Calculated properties

Crystal  Symmetry  System  Functional  Remark  Result
SnSSe (Se-Sn-S from the bottom) on SnSe₂ bilayer as its top layer slides from the AbC AcB into the AbC BaC stacking  -  sites lettered from the bottom, anions in capitals, strained to a common lattice  rev-vdW-DF2  not checked against measurements  lattice constant 3.797 Å; change in the vacuum-to-vacuum electric potential difference, top minus bottom -44.2 mV; reversible 2D polarisation P_⊥ (half the absolute change in perpendicular dipole moment per unit area) 0.196 pC/m
amorphous In-Zn oxide (In:Zn = 1:5)  -  O atom (bonded to 3 In and 1 Zn at 2.05 to 2.29 Å), defect-free, quenched sample 5  HSE06 on r2SCAN geometries  such values missed their lab check; a learned potential made the glass  electric quadrupole coupling constant C_Q of the O-17 nucleus 2.49 MHz
SiO2 on Si(110)  -  O atom (bonded to 2 Si at 1.62 to 1.66 Å with an angle of 155°; 2.9 Å from the defect's centre; 0.4 Å into the amorphous SiO2 from the interface) at a Si dangling bond (backed by two O and one Si) with added NH2 (charge 0; 1.7 Å into the amorphous SiO2 from the interface) in a stack  hybrid DFT (HSE06)  one small model of the interface  ground-state intrinsic atomic orbital (IAO) charge on the oxygen atom -0.91 e
the reaction HCl* → Cl* + H* on Si-terminated tetragonal WSi2(112) precovered with 7.2 N per nm²  -  1.24 nm² cell  harmonic transition-state theory on RPBE//rev-vdW-DF2  the surface itself rearranges; an adsorbed state may be short-lived; the saddle has no imaginary mode on a rigid slab  log10(k_f/s⁻¹) at 200 °C 9.6; log10(k_f/s⁻¹) at 300 °C 9.9; log10(k_f/s⁻¹) at 400 °C 10.2
amorphous In-Ga oxide (In:Ga = 2:1)  -  In atom (bonded to 6 O at 2.08 to 2.44 Å) (the lower in coupling of 2 such), defect-free, quenched sample 6  HSE06 on r2SCAN geometries  such values missed their lab check, which had only other elements; a learned potential made the glass  ¹¹⁵In nuclear quadrupole coupling constant (C_Q) 254 MHz
rutile TiO2  P42/mnm  Ag on Ti's site, charge -2, spin 1/2, about C2h symmetry, nucleus: O with 2 Ti at 1.85 Å and 1 Ag at 2.12 Å, 2.12 Å from the atom with the most spin, mean of 2 alike  hybrid DFT (HSE06)  -  smallest-magnitude principal value of the ¹⁷O hyperfine tensor -34.5 MHz; ¹⁷O A-tensor eigenvalue of intermediate magnitude -35.0 MHz; largest-magnitude principal value of the ¹⁷O hyperfine tensor -56.6 MHz; core contribution to the ¹⁷O Fermi contact term 5.61 MHz
WS2  -  recoiling W atom, 2H polytype, bonded to 6 S, 150-atom cell at 0 K, at r2SCAN+rVV10's lattice, kicked along [1 -0.71 -0.29 -0.73], 24° from pointing at a bonded neighbour, on a line that passes 1.0 Å from the S atom 2.2 Å ahead, one trajectory after a recoil of 18.8 eV  HSE06 on r2SCAN geometries  not checked against measurements  max. PE over trajectory frames (perfect lattice taken as zero) 16.87 eV
surface obtained by adding 6.1 S atoms per nm² to bare Cu(111)  -  recoil ejection of S from the surface, kick along the outward normal to the S atom, which has 3 S-Cu bonds to the surface and is outermost, 0.66 nm² cell at 0 K  r2SCAN molecular dynamics  not checked against measurements  estimated outward kinetic energy of the ejected S atom after a recoil of 4.769 eV 0.09 eV; estimated outward kinetic energy of the ejected S atom after a recoil of 6.345 eV 1.83 eV
one added water molecule (whole or as two hydroxyls) in amorphous In-Ga-Zn oxide (In:Ga:Zn = 1:2:1)  -  at a site beside a void where it rests at charge 0 as two hydroxyls, with O bonded to Ga at 1.96 Å, Ga at 1.98 Å, and O bonded to In at 2.22 Å, In at 2.27 Å, In at 2.28 Å  DFT (r2SCAN)  a learned potential made the glass; not checked against measurements, and a related check on crystals missed; one site in one model; includes a lasting rearrangement of the glass  relative energy of the two-OH form (intact molecule taken as zero) -0.68 eV
monoclinic HfO₂  -  cobalt substitutional on hafnium (Co_Hf), charge -2, 3 unpaired electrons, no free-carrier scattering, 1e20 defects/cm³, averaged over directions  HSE06 (partly with r2SCAN force constants) + T-matrix and Boltzmann transport  the same calculation in r2SCAN missed its lab check on dopants that give free carriers; the defect's scattering is probably a little low; leaves out scattering by the defect's spin or reorientation; the host's anharmonic force constants fit less well than usual  κ_ph at T = 200 K 16.9 W/(m·K); κ_ph at T = 400 K 8.57 W/(m·K); κ_ph at T = 600 K 5.94 W/(m·K)
H₂O₂/Pt(111), clean surface  -  coverage 0.94 per nm², intact  vdW-DF2  the same calculation in r2SCAN+rVV10 missed its lab check; at best metastable, as a reacted form is lower in r2SCAN+rVV10  energy of adsorption, negative when adsorption is favorable -0.36 eV
protonolysis reaction SiH₂I₂(g) + CH₃SH(g) → SiHI₂SCH₃(g) + H₂(g)  -  -  transition-state theory with Eckart tunneling on ωB97M-V//ωB97X-D3(BJ)  this method missed its lab check on rates  log10 per-collision reaction probability (HPL, 100 °C) -28.7; log10 per-collision reaction probability (HPL, 200 °C) -23.9; log10 per-collision reaction probability (HPL, 300 °C) -20.7; log10 per-collision reaction probability (HPL, 400 °C) -18.4
pristine β-Si₃N₄(0001)  -  surface N atom (bonded to 2 Si, and to Pt of the adsorbate; 0.3 Å below the adsorbate-free surface's top heavy atom) beside reacted Pt(MeCp)Me3 (split into C9H15Pt (on N and Si) and H (on N)), coverage 0.67 per nm²  PBEsol ΔSCF on r2SCAN+rVV10 geometries  its lab check passed, but had no case like this; the surface is metastable, as it has a lower form; other products may be lower  E_B(N 1s) (adsorbate-free surface E_vac = 0, calibrated to one experimental line) 401.98 eV; ΔBE(N 1s) vs. the substrate peak -0.83 eV
amorphous In-Ga-Zn oxide (In:Ga:Zn = 1:3:2)  -  In atom (bonded to 5 O; to 6 O without the defect; 2.25 Å from the defect) at an O vacancy (charge +2; the missing O was bonded to 1 In and 2 Ga; nearest metals In at 2.2 Å, Ga at 2.4 Å, Ga at 2.8 Å, Ga at 2.9 Å and Zn at 3.0 Å)  DFT (r2SCAN)  such values missed their lab check, which had only other elements; a learned potential made the glass  ¹¹⁵In nuclear quadrupole coupling constant (C_Q) -256 MHz; asymmetry parameter of the nuclear quadrupole interaction 0.76
SiO₂/Si₃N₄  -  O atom (bonded to 3 Si at 1.76 to 1.83 Å; 4.3 Å from the defect's centre; 1.6 Å into the amorphous SiO2 from the interface) at an O vacancy (charge +2; 0.2 Å into the amorphous SiO2 from the interface) in a stack  HSE06 ΔSCF  atoms' shifts narrowly missed their lab check; one small model of the interface; the defect has rebonded away from its first site  O 1s CLS vs. the same atom with the defect absent 2.76 eV
sublimation Mg2(C9H20NSi)4(s) → Mg2(C9H20NSi)4(g) (C9H20NSi has SMILES C[Si](C)(C)[N-]C1CCCCC1)  -  molecular crystal, space group P-1, 1 formula unit per primitive cell  PBE0-D4//rev-vdW-DF2  the same calculation in rev-vdW-DF2 missed its lab check on differences between like compounds  static sublimation energy without vibrational contributions 172.3 kJ/mol; Δ_subH at 298 K 171.7 kJ/mol; ΔE_disp (D4 part of the static sublimation energy) 208.2 kJ/mol
wurtzite ZnO  P63mc  Ag on Zn's site next to interstitial H, in its lowest form at each charge  DFT (r2SCAN)  not checked against measurements  lowest principal value of the elastic dipole tensor for q = +1, E_F = E_VBM (positive = expansive) 8.5 eV; elastic dipole P_mid (intermediate eigenvalue, positive for outward expansion of the crystal), charge +1, E_F = VBM 13.4 eV; largest principal elastic dipole component, q = +1, Fermi level referenced to and set at the VBM (positive sign for lattice dilation) 15.5 eV
β-Ga₂O₃  #12  bismuth substitutional on gallium (Bi_Ga), octahedral Ga site, neutral  hybrid DFT (HSE06)  -  on-site spring constant k_min of bismuth in the most compliant direction 14.5 eV/Å²; on-site force constant of Bi along the intermediate principal axis 19.0 eV/Å²; on-site force constant of Bi along the stiffest direction 22.0 eV/Å²
MgZn₇Se₈  #216  rhenium substitutional on zinc (Re_Zn), an ordered alloy, on the 4b site with 4 Se neighbours at a mean 2.47 Å  DFT (r2SCAN)  the spin is unsure  number of unpaired spins in charge state +3 2; number of unpaired spins in charge state +2 1; number of unpaired spins in charge state +1 0.0; number of unpaired spins in charge state 0 5; local magnetic moment on the Re atom in charge state +3, within its PAW sphere 1.38 Bohr magnetons; local magnetic moment on the Re atom in charge state +2, within its PAW sphere 0.75 Bohr magnetons
interstitial H near the interface of Al2O3 on Ge(001)  -  2.2 Å into the amorphous Al2O3 from interface 2, the lower (001) face of Ge against Al2O3, bonded to 1 O at charge +1, bonded to 1 O at charge -1, Fermi level at the VBM of Ge, against H2 molecules  hybrid DFT (HSE06)  one site in one model; not checked against measurements  E^f (q = +1) -0.99 eV
lone Au ad-atom on Nb(100)  -  -  transition-state theory on r2SCAN+rVV10  this method missed its lab check on barriers  rate constant k_hop(25 °C) per path, easiest direction 25 s⁻¹; rate constant k_hop(100 °C) per path, easiest direction 3600 s⁻¹; rate constant k_hop(250 °C) per path, easiest direction 1.1e+06 s⁻¹; rate constant k_hop(400 °C) per path, easiest direction 2.4e+07 s⁻¹
amorphous In-Ga-Zn oxide (In:Ga:Zn = 1:1:4)  -  In atom (bonded to 5 O; to 6 O without the defect; 2.78 Å from the defect) at an O vacancy holding two H (charge 0; as two H on metals; the missing O was bonded to 2 In and 2 Zn; nearest metals In at 2.0 Å, Zn at 2.1 Å, Zn at 2.2 Å, In at 2.9 Å and Ga at 3.1 Å)  DFT (r2SCAN)  not checked against measurements; a learned potential made the glass; with the core hole its sign may differ  In 1s binding energy shift without final-state effects, relative to the In average in the defect-free film 0.07 eV; initial-state contribution to the In 1s binding energy shift, referenced to the same atom with no defect present 0.27 eV
the aqueous equilibrium [Pd(C2H8N2)(H2O)2]²⁺ + C2H8N2 ⇌ [Pd(C2H8N2)2]²⁺ + 2 H2O  -  ligand, in any protonation state: ethylenediamine  LC-ωPBE-D3(BJ)/SMD//B3LYP-D4 with no outer waters  the same calculation in ωB97M-V/SMD missed its lab check; the method's mean absolute error on like measurements is 10.4 log units  log10 of the complex formation constant at 25 °C 27.1
theta-Al₂O₃  -  Sᵢ migration, path: the lowest for long-range travel along one line, charge 0  DFT (r2SCAN)  not checked against measurements  lowest principal value of the elastic dipole difference, saddle point minus orientation-averaged ground state (positive = expansive) -1.6 eV; intermediate principal component of the activation elastic dipole, saddle point minus orientation-averaged ground state (positive if it expands the crystal) -1.1 eV; max. principal value of the migration dipole tensor, transition state minus orientational average of the ground state (> 0 for expansion) 13.3 eV